{"compound": "NaAgTe2O7", "space_group": "No. 74", "method": "r2SCAN", "mean distance from Na to its 2 nearest neighbours [Å]": 2.314}